Within HSE06 hybrid DFT, a Na$_{i}$ center in rocksalt MgO (q = +1) is found to have a Na–O interatomic distance (4 closest O neighbours) of 1.95 Å, a spring constant along the Na–O axis for each of the 4 nearest O atoms of 12.1 eV/Å², a Na–Mg interatomic distance (4 closest Mg neighbours) of 2.16 Å and a spring constant along the Na–Mg axis for each of the 4 nearest Mg atoms of 6.1 eV/Å².